{"formula": "D023 Al3Zr", "case": "D0₂₃ structure", "xc": "PBEsol + Boltzmann transport", "remark": "the same calculation in r2SCAN missed its lab check", "electron-phonon resistivity at 373 K along [100] [uOhm cm]": 10.7, "c-axis phonon-limited resistivity at 373 K [uOhm cm]": 21.9, "direction-averaged phonon-limited resistivity at 373 K [uOhm cm]": 12.9}
{"formula": "tetragonal Mo5Si3", "xc": "r2SCAN with spin–orbit coupling + Boltzmann transport", "remark": "the same calculation in r2SCAN missed its lab check; the mean free path is too short for Boltzmann transport to be reliable", "electron-phonon resistivity at 373 K along [100] [uOhm cm]": 53.9, "c-axis phonon-limited resistivity at 373 K [uOhm cm]": 64.6, "direction-averaged phonon-limited resistivity at 373 K [uOhm cm]": 57.0}
{"formula": "LuCd2", "sg": "P6/mmm", "xc": "PBEsol + Boltzmann transport", "remark": "the same calculation in r2SCAN missed its lab check; the phonons aren't converged; the lattice has imaginary phonons at 295 K in one or more functionals", "electron-phonon resistivity at 373 K along [100] [uOhm cm]": 22.3, "c-axis phonon-limited resistivity at 373 K [uOhm cm]": 16.7, "direction-averaged phonon-limited resistivity at 373 K [uOhm cm]": 20.1}
{"formula": "D022 TaNi3", "xc": "r2SCAN with spin–orbit coupling + Boltzmann transport", "remark": "the same calculation in r2SCAN missed its lab check", "electron-phonon resistivity at 373 K along [100] [uOhm cm]": 11.4, "c-axis phonon-limited resistivity at 373 K [uOhm cm]": 15.4, "direction-averaged phonon-limited resistivity at 373 K [uOhm cm]": 12.5}
{"formula": "theta-CuGa2", "xc": "r2SCAN + Boltzmann transport", "remark": "this method missed its lab check", "electron-phonon resistivity at 373 K along [100] [uOhm cm]": 8.20, "c-axis phonon-limited resistivity at 373 K [uOhm cm]": 12.0, "direction-averaged phonon-limited resistivity at 373 K [uOhm cm]": 9.16}
{"formula": "B19 MoIr", "sg": "No. 51", "xc": "PBEsol + Boltzmann transport", "remark": "the same calculation in r2SCAN missed its lab check", "electron-phonon resistivity at 373 K along [100] [uOhm cm]": 12.3, "ρb(373 K), phonon-limited [uOhm cm]": 12.7, "c-axis phonon-limited resistivity at 373 K [uOhm cm]": 13.3, "direction-averaged phonon-limited resistivity at 373 K [uOhm cm]": 12.7}
{"formula": "YCo2B2", "sg": "I4/mmm", "xc": "r2SCAN with spin–orbit coupling + Boltzmann transport", "remark": "the same calculation in r2SCAN missed its lab check", "electron-phonon resistivity at 373 K along [100] [uOhm cm]": 19.8, "c-axis phonon-limited resistivity at 373 K [uOhm cm]": 13.0, "direction-averaged phonon-limited resistivity at 373 K [uOhm cm]": 16.9}
{"formula": "CuS2", "sg": "No. 58", "xc": "r2SCAN + Boltzmann transport", "remark": "this method missed its lab check", "electron-phonon resistivity at 373 K along [100] [uOhm cm]": 22.1, "ρb(373 K), phonon-limited [uOhm cm]": 33.4, "c-axis phonon-limited resistivity at 373 K [uOhm cm]": 31.4, "direction-averaged phonon-limited resistivity at 373 K [uOhm cm]": 28.0}
{"formula": "YRu2Si2", "sg": "No. 139", "xc": "PBEsol + Boltzmann transport", "remark": "the same calculation in r2SCAN missed its lab check", "electron-phonon resistivity at 373 K along [100] [uOhm cm]": 24.1, "c-axis phonon-limited resistivity at 373 K [uOhm cm]": 13.7, "direction-averaged phonon-limited resistivity at 373 K [uOhm cm]": 19.3}
{"formula": "WRh3", "sg": "No. 194", "xc": "r2SCAN with spin–orbit coupling + Boltzmann transport", "remark": "the same calculation in r2SCAN missed its lab check", "electron-phonon resistivity at 373 K along [100] [uOhm cm]": 30.8, "c-axis phonon-limited resistivity at 373 K [uOhm cm]": 26.0, "direction-averaged phonon-limited resistivity at 373 K [uOhm cm]": 29.0}
{"formula": "AlB2-type TaB2", "sg": "P6/mmm", "xc": "PBEsol + Boltzmann transport", "remark": "the same calculation in r2SCAN missed its lab check", "electron-phonon resistivity at 373 K along [100] [uOhm cm]": 12.6, "c-axis phonon-limited resistivity at 373 K [uOhm cm]": 12.2, "direction-averaged phonon-limited resistivity at 373 K [uOhm cm]": 12.5}
{"formula": "Ti3AlC2 MAX phase", "xc": "PBEsol + Boltzmann transport", "remark": "the same calculation in r2SCAN missed its lab check", "electron-phonon resistivity at 373 K along [100] [uOhm cm]": 15.9, "c-axis phonon-limited resistivity at 373 K [uOhm cm]": 81.5, "direction-averaged phonon-limited resistivity at 373 K [uOhm cm]": 21.7}